Simulation summary

When Mn8Co4SiGe3 (space group P-43m, no. 215) is calculated with DFT-r2SCAN, the ρ is 7.355 g cm⁻³, the average distance from each atom to its closest neighbor is 2.542 Å, the unit-cell edge length a is 5.925 Å, the average distance between Ge and its 8 nearest neighbours is 2.581 Å and the average distance between Si and its 8 nearest neighbours is 2.520 Å.
When In8AlGaP6Sb4 (space group C2, no. 5) is calculated with DFT-HSE06, the ρ is 5.010 g cm⁻³, the average distance from each atom to its closest neighbor is 2.599 Å, the unit-cell edge length a is 6.065 Å, the unit cell dimension b is 30.42 Å, the unit cell dimension c is 6.066 Å and the β (conventional cell) is 90.31 degrees.
We ran DFT-HSE06 on La2VAsO8 (space group I-4m2, no. 119) and found that its ρ is 4.893 g cm⁻³, its average distance from each atom to its closest neighbor is 1.827 Å, its unit-cell edge length a is 7.431 Å, its unit cell dimension c is 6.536 Å and its average distance between La and its 8 nearest neighbours is 2.509 Å.
When Ni5Ru3Si12 (space group C222, no. 21) is calculated with DFT-r2SCAN, the ρ is 5.899 g cm⁻³, the average distance from each atom to its closest neighbor is 2.315 Å, the unit-cell edge length a is 7.711 Å, the unit cell dimension b is 7.874 Å, the unit cell dimension c is 8.657 Å and the average distance between Ru and its 6 nearest neighbours is 2.427 Å.